Relaxed structures from a DFT study of Mo on Al's site near the interface of amorphous Al2O3 on monolayer MoS2

They can include metastable forms and reference structures, such as a clean host or a free molecule. Learned potentials proposed many of the starting structures, and made any amorphous part.

A periodic cell (Al59H8Mo17O94S32, net moment 1 μB), relaxed in HSE06+D3(BJ):
210
Lattice="12.6898 0 0 0 10.9897 0 0 0 19.6064" pbc="T T T"
S 4.137 1.519 1.64
S 2.551 4.272 1.647
S 5.727 4.264 1.641
S 0.963 7.025 1.638
S 4.145 7.01 1.634
S 7.309 7.012 1.646
S 10.471 7.023 1.645
S 2.552 9.758 1.648
S 5.725 9.766 1.641
S 8.893 9.769 1.646
S 0.948 1.521 1.715
S 7.31 1.525 1.654
S 10.477 1.527 1.662
S 8.9 4.264 1.65
S 12.068 4.278 1.653
S 12.047 9.753 1.685
Mo 2.563 0.599 3.184
Mo 5.718 0.603 3.18
Mo 8.89 0.602 3.188
Mo 12.043 0.596 3.203
Mo 0.969 3.378 3.197
Mo 4.138 3.351 3.175
Mo 7.309 3.359 3.187
Mo 10.483 3.363 3.196
Mo 2.552 6.109 3.171
Mo 5.718 6.09 3.177
Mo 8.895 6.094 3.177
Mo 12.067 6.119 3.175
Mo 0.957 8.841 3.186
Mo 4.15 8.835 3.172
Mo 10.46 8.844 3.194
Mo 7.31 8.853 3.175
S 0.957 1.522 4.71
S 4.137 1.52 4.705
S 7.303 1.524 4.72
S 10.475 1.526 4.722
S 2.565 4.292 4.707
S 5.717 4.264 4.713
S 8.894 4.274 4.724
S 12.083 4.308 4.703
S 0.967 7.018 4.715
S 4.139 7.011 4.711
S 7.306 7.017 4.7
S 10.472 7.016 4.713
S 2.56 9.741 4.691
S 5.724 9.76 4.711
S 8.881 9.763 4.725
S 12.058 9.751 4.726
H 2.061 10.826 6.555
H 8.276 7.008 6.79
H 8.596 1.384 6.929
O 11.069 3.398 7.243
H 3.109 2.349 7.34
O 2.148 2.7 7.374
O 2.136 0.03 7.496
O 9.121 1.433 7.731
O 8.487 6.926 7.734
O 10.494 9.135 7.705
O 12.164 0.663 7.795
O 4.608 2.16 7.788
O 11.64 6.574 7.752
O 0.678 8.95 7.878
Al 10.849 1.847 7.972
O 6.664 4.623 8.046
O 3.931 4.931 8.006
O 1.145 5.439 7.955
Al 1.12 1.416 8.193
Mo 12.023 4.655 8.187
Al 10.181 7.542 8.22
Al 11.922 9.895 8.232
Al 2.348 4.206 8.291
Al 0.717 7.21 8.28
O 2.675 7.667 8.315
Al 5.266 3.687 8.392
O 4.446 9.995 8.384
Al 2.418 9.466 8.453
Al 7.082 6.157 8.627
O 5.585 7.242 8.56
Al 5.048 0.709 8.663
Al 3.94 6.537 8.732
O 6.697 1.157 9.136
O 0.237 2.874 9.146
Al 5.416 8.834 9.328
Al 8.442 1.458 9.425
O 2.023 1.212 9.691
O 10.46 1.974 9.71
O 10.028 7.227 9.925
O 2.581 3.91 9.998
O 11.407 4.769 9.97
O 0.148 7.32 9.984
O 11.929 9.988 10.031
O 9.163 0.021 10.194
O 5.181 3.507 10.185
O 2.021 9.751 10.209
O 7.487 6.262 10.345
O 6.735 9.424 10.257
O 4.65 0.7 10.431
O 3.644 6.236 10.473
Al 1.547 2.653 10.567
O 7.871 2.607 10.659
Al 11.602 3.017 10.713
Al 10.897 0.242 10.789
Al 11.431 6.436 10.802
O 4.491 8.661 10.817
Al 2.95 0.269 10.902
Al 6.061 1.987 10.851
Al 0.465 8.866 10.884
Al 3.922 4.539 11.074
Al 8.056 10.11 11.162
Al 8.83 7.163 11.344
O 12.226 1.302 11.357
Al 3.304 7.625 11.576
Al 5.457 9.997 11.729
O 0.417 3.376 11.761
Al 6.71 5.667 11.807
O 9.038 8.847 11.87
O 6.861 0.233 11.988
O 10.413 3.482 12.043
O 2.392 1.751 12.052
Al 8.678 3.156 12.088
O 10.113 6.218 12.11
O 1.647 7.994 12.086
O 12.456 5.756 12.236
O 5.174 5.052 12.316
O 11.927 8.428 12.277
O 3.753 10.451 12.347
O 2.772 4.394 12.545
O 10.44 10.822 12.509
O 5.687 2.343 12.608
O 7.551 4.352 12.673
Al 0.546 1.674 12.812
O 7.628 6.829 12.765
Al 0.896 4.506 13.068
Al 10.809 4.923 13.073
Al 0.381 7.204 13.109
O 6.053 9.061 13.143
Al 10.457 9.129 13.083
O 8.644 1.817 13.191
O 3.895 7.198 13.222
O 1.201 0.097 13.606
Al 6.901 1.292 13.6
Al 3.052 2.76 13.58
Al 10.157 1.09 13.677
Al 5.901 3.86 13.711
Al 2.945 10.853 13.79
Al 3.349 5.623 13.918
O 11.836 1.607 14.047
O 1.316 2.915 14.075
Al 7.977 5.729 14.101
O 1.503 5.918 14.064
Al 4.768 8.426 14.131
O 12.058 4.405 14.282
O 9.491 4.779 14.282
O 4.142 3.938 14.491
O 9.324 8.632 14.481
O 3.557 1.311 14.569
O 12.043 7.198 14.626
Al 7.341 9.181 14.732
O 6.7 2.644 14.797
O 6.416 5.282 14.776
O 3.497 9.534 14.842
O 11.539 9.786 14.807
O 6.804 10.933 14.767
Al 0.098 0.005 14.979
O 9.633 0.479 15.189
Al 12.422 2.869 15.351
O 5.887 8.299 15.46
Al 12.575 5.687 15.648
O 3.622 6.041 15.658
O 8.312 6.554 15.723
Al 9.922 7.201 15.785
Al 12.411 8.411 15.935
Al 9.728 4.396 16.021
O 1.017 9.649 16.005
Al 9.893 9.857 16
O 0.368 1.313 16.177
O 10.64 2.872 16.205
Al 3.934 1.445 16.315
O 10.84 5.737 16.344
Al 4.129 4.454 16.374
Al 2.725 9.57 16.428
O 8.111 9.661 16.389
O 0.498 4.152 16.46
Al 6.921 0.054 16.608
Al 6.828 2.781 16.56
Al 6.895 5.516 16.562
O 0.844 7.01 16.607
Al 9.689 1.445 16.656
O 3.156 2.964 16.714
O 10.78 8.409 16.726
O 5.575 1.329 16.825
O 8.152 4.149 16.758
Al 2.555 6.677 16.939
O 5.698 4.114 16.999
O 2.851 0.223 17.117
O 7.996 1.475 17.103
Al 5.424 8.117 17.147
O 3.492 8.203 17.251
O 10.425 0.044 17.44
Al 1.817 3.781 17.528
Al 1.211 0.814 17.619
O 6.141 6.676 17.626
O 5.821 9.811 17.659
O 2.778 5.189 17.831
H 11.222 10.89 17.985
H 5.382 10.22 18.408
O 1.35 2.38 18.515
O 0.213 10.731 18.491
H 0.286 10.369 19.373
H 1.107 2.329 19.457

A periodic cell (Al60H8Mo16O94S32), relaxed in r2SCAN+rVV10:
210
Lattice="12.6898 0 0 0 10.9897 0 0 0 19.6064" pbc="T T T"
S 3.607 1.805 1.587
S 6.779 1.803 1.58
S 9.942 1.804 1.587
S 2.008 4.552 1.592
S 5.193 4.552 1.579
S 8.36 4.557 1.582
S 11.535 4.557 1.58
S 0.429 7.31 1.576
S 3.613 7.294 1.577
S 6.778 7.299 1.592
S 9.931 7.309 1.59
S 2.029 10.042 1.603
S 5.199 10.039 1.584
S 8.359 10.037 1.598
S 11.502 10.038 1.613
S 0.403 1.814 1.652
Mo 2.02 0.893 3.149
Mo 5.194 0.885 3.137
Mo 8.357 0.886 3.143
Mo 3.607 3.641 3.142
Mo 6.779 3.635 3.139
Mo 9.947 3.647 3.141
Mo 2.02 6.391 3.135
Mo 5.193 6.379 3.143
Mo 11.529 6.394 3.128
Mo 0.42 9.13 3.147
Mo 3.617 9.12 3.14
Mo 11.516 0.881 3.159
Mo 0.423 3.656 3.169
Mo 8.358 6.38 3.152
Mo 6.775 9.126 3.157
Mo 9.937 9.125 3.169
S 0.421 1.807 4.712
S 3.611 1.804 4.692
S 6.776 1.805 4.701
S 9.938 1.818 4.694
S 5.198 4.547 4.699
S 8.36 4.548 4.711
S 2.024 4.57 4.702
S 11.521 4.588 4.69
S 0.428 7.296 4.695
S 3.606 7.292 4.703
S 6.772 7.291 4.715
S 9.946 7.287 4.715
S 2.021 10.035 4.68
S 5.187 10.047 4.703
S 11.529 10.041 4.723
S 8.353 10.05 4.722
H 2.858 10.839 6.713
H 9.04 0.453 7.19
H 4.172 2.074 7.237
O 11.412 3.324 7.205
O 1.917 2.769 7.355
O 2.579 10.92 7.637
O 5.026 2.039 7.695
O 11.775 6.35 7.75
O 9.421 1.129 7.756
O 12.433 0.597 7.926
Al 11.069 1.819 7.907
O 7.014 4.441 7.927
O 4.211 4.732 7.872
O 2.001 5.928 7.906
O 0.862 8.77 7.869
O 10.724 8.897 7.884
O 5.468 9.971 7.963
Al 1.453 1.301 8.11
Al 2.485 4.244 8.069
Al 11.014 4.745 8.11
O 9.451 5.539 8.117
O 8.367 7.612 8.082
H 7.984 8.491 8.125
Al 0.652 6.983 8.188
Al 10.162 7.274 8.319
O 3.64 8.099 8.3
Al 12.094 9.778 8.338
Al 5.576 3.686 8.353
Al 7.618 5.956 8.543
Al 2.453 9.302 8.471
Al 5.554 0.535 8.619
Al 4.072 6.412 8.553
O 5.852 6.894 8.616
Al 5.522 8.605 9.078
O 7.023 1.253 9.206
Al 8.789 1.567 9.498
O 10.531 2.271 9.549
O 1.948 1.331 9.788
O 2.67 3.905 9.78
O 11.805 4.547 9.766
O 0.434 7.227 9.95
O 5.406 3.471 10.144
O 12.123 9.866 10.135
O 4.743 0.629 10.234
O 10.353 6.953 10.166
O 6.849 9.337 10.186
O 2.117 9.744 10.16
O 9.405 0.072 10.333
O 7.76 6.011 10.39
O 3.767 6.162 10.383
Al 11.869 6.142 10.568
O 4.646 8.629 10.694
Al 3.082 0.174 10.825
O 8.099 2.615 10.789
Al 11.559 3.039 10.805
Al 6.321 1.946 10.859
Al 2.063 2.732 10.883
Al 4.077 4.466 10.903
Al 0.652 8.75 10.94
Al 8.163 10.05 11.045
Al 11.013 10.861 11.071
Al 8.963 6.998 11.395
O 11.947 1.292 11.505
Al 3.537 7.555 11.49
Al 5.637 9.865 11.605
O 0.524 3.228 11.684
O 9.108 8.739 11.721
Al 6.746 5.596 11.757
O 6.996 0.21 11.902
O 10.458 3.788 12.024
O 1.888 7.941 12.037
O 2.393 1.352 12.15
O 3.035 3.684 12.15
O 12.47 5.674 12.227
Al 8.817 3.173 12.257
O 5.153 5.046 12.348
O 3.951 10.362 12.286
O 12.193 8.36 12.352
O 5.825 2.257 12.603
O 7.546 4.292 12.726
O 10.594 10.425 12.748
Al 0.557 1.482 12.821
O 10.154 6.654 12.791
O 7.613 6.763 12.759
Al 10.463 8.582 12.974
Al 0.898 4.352 13.066
Al 0.657 7.102 13.074
O 6.272 9.073 13.119
O 8.86 1.713 13.226
Al 10.868 5.089 13.218
O 4.141 7.251 13.175
Al 7.055 1.192 13.585
Al 3.161 2.622 13.59
O 1.932 5.701 13.57
Al 5.996 3.745 13.719
Al 3.025 10.8 13.67
O 1.235 10.912 13.692
Al 10.284 0.824 13.762
Al 3.749 5.636 13.836
O 1.392 2.822 14.033
O 11.91 1.521 14.125
Al 7.997 5.673 14.099
Al 4.948 8.505 14.083
O 12.172 4.404 14.34
O 9.481 4.597 14.303
O 4.199 3.878 14.433
O 3.663 1.207 14.567
O 9.433 8.531 14.566
O 12.492 7.094 14.681
Al 7.52 9.115 14.743
O 6.824 2.551 14.808
O 6.421 5.205 14.795
O 3.629 9.528 14.811
O 7.003 10.868 14.799
Al 0.267 10.873 15.144
O 11.685 9.733 15.186
O 9.74 0.392 15.324
Al 12.496 2.776 15.401
O 6.02 8.27 15.452
O 3.696 5.99 15.62
Al 12.584 5.62 15.832
O 8.3 6.454 15.752
Al 9.849 7.177 15.92
Al 9.751 4.283 16.034
Al 12.546 8.322 16.047
Al 10.065 9.787 16.133
O 1.206 9.531 16.166
O 0.526 1.261 16.256
Al 4.052 1.358 16.305
O 10.74 2.813 16.295
Al 4.183 4.383 16.344
O 10.832 5.684 16.311
Al 2.926 9.513 16.423
O 0.569 4.071 16.528
O 8.25 9.549 16.474
Al 6.908 2.679 16.585
Al 6.925 5.41 16.582
O 3.224 2.867 16.663
Al 7.064 10.947 16.653
O 5.687 1.23 16.828
Al 9.795 1.374 16.765
O 8.198 4.062 16.814
O 0.934 6.867 16.801
O 10.866 8.243 16.853
O 5.74 4.002 16.991
Al 2.688 6.609 16.964
Al 5.555 8.05 17.137
O 3.024 0.146 17.176
O 8.091 1.401 17.184
O 3.646 8.129 17.254
Al 1.937 3.693 17.545
O 10.507 10.978 17.616
Al 1.394 0.737 17.684
O 6.198 6.583 17.651
O 5.942 9.738 17.694
O 2.944 5.086 17.805
H 11.321 10.86 18.142
H 5.406 10.179 18.362
O 1.548 2.309 18.584
O 0.344 10.77 18.648
H 0.602 10.03 19.198
H 1.028 2.307 19.417

A periodic cell (Al119H16Mo33O188S64, charge +3), relaxed in HSE06+D3(BJ):
420
Lattice="12.6898 10.9897 0 -12.6898 10.9897 0 0 0 19.6064" pbc="T T T"
S -7.465 9.998 1.543
S -9.06 12.758 1.55
S 5.217 15.489 1.548
S 0.447 18.239 1.542
S 3.636 18.227 1.538
S 0.423 1.774 1.627
S -4.299 4.503 1.555
S -1.124 4.507 1.564
S 2.032 4.502 1.586
S -5.887 7.248 1.555
S 3.639 7.239 1.564
S 6.799 7.248 1.576
S -2.722 7.259 1.561
S 0.46 7.252 1.556
S -10.642 9.997 1.554
S -4.303 9.999 1.562
S -1.157 9.989 1.58
S 2.057 9.986 1.578
S 5.224 9.99 1.566
S 8.384 9.995 1.572
S 11.517 10.002 1.579
S -2.722 12.75 1.567
S 3.636 12.746 1.554
S 6.805 12.744 1.557
S 9.97 12.746 1.573
S -5.887 12.752 1.555
S 0.433 12.763 1.621
S -7.479 15.495 1.564
S -4.308 15.496 1.563
S -1.131 15.498 1.57
S 2.029 15.491 1.567
S -2.73 18.249 1.568
Mo -2.715 3.598 3.102
Mo 0.45 3.608 3.135
Mo 3.627 3.587 3.106
Mo -4.305 6.332 3.094
Mo -1.13 6.342 3.092
Mo 2.045 6.338 3.102
Mo 5.214 6.326 3.113
Mo -9.048 9.068 3.072
Mo -5.889 9.083 3.094
Mo -2.727 9.084 3.114
Mo 0.443 9.077 3.101
Mo 3.644 9.068 3.103
Mo 6.805 9.082 3.112
Mo 9.962 9.083 3.121
Mo -10.643 11.838 3.087
Mo -7.477 11.83 3.084
Mo -4.311 11.83 3.099
Mo -1.141 11.82 3.108
Mo 2.049 11.837 3.096
Mo 5.217 11.831 3.094
Mo 8.381 11.829 3.105
Mo 11.543 11.824 3.123
Mo -5.893 14.577 3.104
Mo -2.723 14.588 3.104
Mo 0.451 14.595 3.131
Mo 3.63 14.579 3.091
Mo 6.801 14.578 3.093
Mo -4.305 17.32 3.107
Mo -1.134 17.336 3.094
Mo 2.043 17.332 3.084
Mo 5.214 17.317 3.089
Mo 0.436 20.067 3.078
S 0.459 1.753 4.649
S -4.306 4.504 4.637
S -1.141 4.535 4.636
S -5.894 7.248 4.63
S -2.718 7.247 4.633
S 0.455 7.249 4.637
S 3.63 7.243 4.648
S 6.804 7.248 4.65
S -10.651 9.976 4.567
S -7.481 9.997 4.622
S -4.316 10.001 4.645
S -1.135 9.992 4.648
S 2.044 9.989 4.602
S 5.218 10.004 4.642
S -9.055 12.735 4.621
S -5.901 12.742 4.636
S 0.456 12.74 4.641
S 3.634 12.748 4.62
S -2.717 12.752 4.628
S 6.796 12.751 4.637
S 9.962 12.758 4.641
S -7.478 15.483 4.648
S -4.31 15.49 4.647
S -1.144 15.528 4.636
S 2.056 15.514 4.636
S 5.215 15.489 4.627
S -2.718 18.238 4.643
S 0.46 18.248 4.623
S 3.631 18.239 4.622
S -1.127 20.978 4.647
S 2.05 4.517 4.654
S 8.382 10.004 4.657
H -10.645 10.653 6.504
H 2.358 10.665 6.557
H -4.286 7.016 6.754
H 8.146 7.387 6.909
H -3.715 11.974 6.976
H 9.133 13.018 7.101
O 2.28 2.614 7.33
O -1.349 3.523 7.344
H -9.449 13.304 7.284
O 2.105 13.657 7.342
O -10.386 10.898 7.403
H 3.806 13.184 7.383
O -0.721 14.253 7.361
O 2.46 10.871 7.503
O -1.004 6.596 7.69
O -4.118 6.945 7.702
O 10.544 9.184 7.674
O -3.273 12.407 7.706
O -7.9 13.012 7.75
O 4.744 13.087 7.697
O -1.095 17.643 7.676
O -0.322 0.63 7.808
O -2.077 9.191 7.815
O -4.282 18.11 7.798
O 0.767 19.874 7.824
O 0.811 8.89 7.896
O -0.256 11.619 7.911
O 9.489 12.629 7.902
O 6.749 15.605 7.894
O 3.96 15.9 7.875
O 1.004 16.39 7.88
Al -1.557 12.821 7.962
O -6.046 15.549 8.019
O -2.844 15.736 7.951
O 3.855 4.739 8.107
Al -0.684 4.888 8.111
O 1.078 5.315 8.055
Al 1.463 12.248 8.082
Al 2.282 15.206 8.084
Mo -1.184 15.833 8.147
Al 1.364 1.294 8.172
Al -1.371 2.046 8.212
Al -2.415 7.558 8.21
O 2.768 18.589 8.225
Al -0.663 20.867 8.177
Al 0.787 7.106 8.287
O 2.753 7.524 8.331
O -8.05 9.933 8.336
Al -0.597 9.856 8.331
Al 5.328 14.749 8.279
Al 0.85 18.134 8.264
Al -2.555 18.639 8.254
Al -10.133 9.395 8.391
Al -7.417 14.572 8.395
Al 2.199 4.016 8.46
O -7.008 7.178 8.506
Al 2.553 9.296 8.476
O 4.607 9.857 8.489
Al -5.51 6.119 8.566
O 5.612 7.091 8.605
Al -5.551 17.045 8.624
Al -7.41 11.616 8.663
Al 5.158 11.565 8.663
Al 4.029 17.487 8.671
Al 3.972 6.349 8.771
O 0.471 2.724 9.132
O 6.777 12.074 9.072
O -5.744 12.114 9.152
Al -7.086 8.783 9.272
Al 5.542 8.654 9.411
Al 8.524 12.355 9.38
Al -3.994 12.536 9.425
O -10.338 12.074 9.627
O -2.042 13.255 9.579
O -1.122 4.841 9.846
O 1.951 12.294 9.756
O 2.608 14.941 9.788
O -2.593 7.156 9.896
O -0.952 15.672 9.909
O -2.551 18.185 9.937
O -1.8 1.9 9.974
O 0.249 7.29 9.989
O 0.295 18.278 9.959
O -0.644 20.862 9.969
O 2.586 3.696 10.149
O -5.717 9.383 10.117
O -0.561 9.909 10.131
O 5.328 14.573 10.069
O -10.459 9.634 10.155
O 2.173 9.693 10.197
O 9.325 11.001 10.165
O -7.431 14.334 10.187
O -5.152 6.174 10.306
O 6.875 9.293 10.306
O -3.264 11.109 10.276
O 4.602 11.897 10.306
O -5.081 17.144 10.336
O 3.748 17.231 10.434
O 3.689 6.073 10.515
O -7.782 11.51 10.466
Al 1.542 2.322 10.613
O 7.961 13.525 10.598
Al -0.992 3.31 10.696
O -4.631 13.612 10.693
Al -1.152 6.403 10.772
O -7.958 8.625 10.785
Al 11.249 11.241 10.791
Al 6.12 13.007 10.765
Al 0.65 19.852 10.816
O 4.668 8.445 10.926
Al 0.639 8.755 10.936
Al -9.53 11.144 10.894
Al 3.052 11.152 10.869
Al -6.422 12.905 10.855
Al 2.097 13.681 10.867
Al -1.059 13.943 10.892
Al 4.019 15.51 10.919
Al -1.651 10.945 11.02
Al -1.11 17.681 10.971
Al 3.973 4.36 11.092
Al -4.471 10.109 11.065
Al 8.238 10.07 11.126
O 0.203 0.854 11.345
Al -3.805 7.092 11.279
Al -3.792 18.099 11.361
O -0.611 12.253 11.507
O 0.577 14.242 11.638
Al 3.482 18.668 11.551
Al 3.447 7.42 11.654
Al -7.05 10.001 11.679
O 0.424 3.196 11.807
Al -5.963 5.637 11.787
O -3.559 8.785 11.765
Al 5.675 9.736 11.848
Al -5.87 16.534 11.788
O 9.163 8.796 11.883
O -5.616 11.193 11.942
O -2.243 3.601 11.979
O 6.987 11.039 12.03
Al 8.752 14.101 12.041
O 1.794 7.887 12.118
O 2.365 12.297 12.137
O -10.091 12.624 12.12
O -2.173 14.551 12.106
O 3.099 14.586 12.115
O 1.811 19.02 12.055
O -0.146 5.67 12.229
O -2.452 6.331 12.168
Al -3.871 14.096 12.168
O -0.141 16.641 12.241
O -2.466 17.246 12.158
O -0.66 19.211 12.161
O 5.297 4.899 12.273
O -0.621 8.345 12.302
O 3.995 10.369 12.293
O 5.133 16.086 12.341
O -8.779 10.325 12.372
O 10.669 10.755 12.454
O 5.846 13.246 12.537
O 2.838 4.323 12.618
O -6.798 13.239 12.618
O 7.553 15.268 12.595
O -4.993 6.767 12.718
O -2.117 10.562 12.694
O -5.009 15.277 12.746
O 7.705 6.74 12.751
Al 0.728 1.505 12.881
Al 0.625 12.431 12.854
Al -2.222 8.817 13.021
Al 0.954 15.329 13.039
Al 0.712 18.029 13.03
Al -2.069 20.025 13.045
Al 0.95 4.385 13.069
Al -1.811 4.95 13.093
Al 0.484 7.11 13.144
O -6.413 9.093 13.114
O 8.788 12.734 13.127
Al -1.752 15.971 13.126
O -3.835 12.715 13.219
O 4.115 18.297 13.195
O 3.995 7.029 13.329
O 6.192 8.851 13.27
O 2.021 16.668 13.498
Al 10.291 11.985 13.632
Al -5.603 12.214 13.617
Al 7.041 12.155 13.559
Al 3.208 13.588 13.594
Al -9.539 13.675 13.594
Al 3.055 10.742 13.699
O 1.268 10.877 13.719
O -11.3 10.995 13.741
Al 6.034 14.718 13.681
Al -6.652 14.762 13.698
Al -9.564 10.844 13.804
Al -2.388 11.899 13.777
Al 3.819 16.637 13.818
O -0.736 1.521 14.012
Al 3.347 5.507 14.014
O 1.441 13.793 14.001
O 1.416 2.824 14.1
Al -4.657 5.713 14.092
O 1.534 5.821 14.107
Al -7.732 8.538 14.097
O -0.736 12.504 14.12
Al -4.647 16.667 14.125
O -3.168 4.732 14.241
Al 4.853 8.272 14.232
O -0.575 4.327 14.272
O -0.464 15.354 14.321
O -3.074 15.796 14.326
O 4.245 14.856 14.398
O 4.286 3.847 14.477
O -3.265 8.474 14.472
O 9.514 8.482 14.478
O 3.704 12.156 14.55
O -0.558 7.157 14.647
O -8.982 12.281 14.62
O -0.185 18.03 14.584
Al -5.16 9.134 14.739
O 6.471 16.19 14.724
O -0.972 20.632 14.738
Al 7.41 9.06 14.768
O 3.571 9.421 14.81
O 6.931 10.827 14.771
O -5.702 10.884 14.794
O 6.818 13.513 14.757
O -5.822 13.575 14.816
O -6.207 16.201 14.816
O -9.007 9.558 14.893
Al -12.453 10.875 15.034
O -1.04 9.744 15.106
Al 0.257 10.869 15.146
O 9.764 11.345 15.131
Al -0.169 2.788 15.338
O -2.94 11.403 15.309
O -6.639 8.267 15.43
Al -0.156 13.76 15.389
Al -0.024 5.613 15.649
O 5.956 8.215 15.57
O 3.76 16.967 15.59
O -4.337 6.473 15.733
O 3.59 5.825 15.799
Al -2.725 7.124 15.843
Al -0.059 16.583 15.791
O -4.359 17.513 15.761
Al 10.052 9.754 15.946
Al -2.764 18.152 15.852
Al -0.097 19.275 15.889
Al -2.883 4.3 15.97
Al -0.203 8.319 16.034
Al -2.853 15.314 16.035
O -1.965 2.779 16.149
Al -2.627 9.806 16.149
O 1.145 20.536 16.085
O 0.432 1.225 16.196
O 1.141 9.553 16.191
O 0.539 12.252 16.241
O -1.921 13.811 16.249
Al 4.355 4.292 16.258
O -1.788 5.645 16.313
Al 4.079 12.316 16.297
Al 4.225 15.36 16.318
O 0.597 4.07 16.44
Al -9.82 9.53 16.449
Al 2.869 9.46 16.433
O 8.263 9.536 16.368
O -4.424 9.581 16.423
Al -8.647 12.393 16.374
O -1.776 16.701 16.359
Al -5.718 5.411 16.542
Al 6.945 13.66 16.528
O 0.61 15.047 16.501
O 0.901 6.932 16.643
Al 7.061 10.933 16.614
Al -5.63 10.969 16.636
Al 9.816 12.325 16.602
Al -5.721 13.687 16.584
O 3.27 13.84 16.625
Al -5.69 16.436 16.614
O -4.454 4.048 16.716
Al -2.878 12.388 16.748
O 0.993 17.853 16.674
O -1.732 19.299 16.682
O 3.291 2.964 16.783
O -1.859 8.276 16.836
O -6.992 12.248 16.838
O 5.715 12.212 16.818
O -4.409 15.083 16.783
O 5.791 14.988 16.935
Al 2.732 17.585 16.911
O -6.845 15.011 17.045
Al 2.585 6.566 17.099
Al -7.13 8.048 17.105
O 3.025 11.104 17.134
O 8.133 12.357 17.07
O -9.058 8.134 17.232
O -9.74 11.173 17.157
O -4.576 12.401 17.175
Al 5.522 8.024 17.255
O 3.603 8.093 17.286
O 10.578 10.928 17.37
Al 1.981 14.662 17.507
Al 1.902 3.78 17.573
O -6.49 6.572 17.591
O -2.152 11.007 17.588
Al -11.386 11.758 17.636
O 6.245 6.577 17.712
O -6.729 9.729 17.665
O 5.986 9.722 17.729
Al 1.407 11.711 17.659
O 2.975 16.061 17.75
H 11.326 10.785 17.979
H -1.348 10.895 18.127
O 2.592 5.223 18.165
H -7.186 10.126 18.411
O 1.454 2.33 18.517
H 5.543 10.168 18.455
O -12.398 10.751 18.583
O 1.594 13.285 18.55
O 0.352 10.81 18.666
H 0.587 10.018 19.144
H 0.584 21.096 19.222
H 0.956 2.331 19.352
H 1.077 13.289 19.376
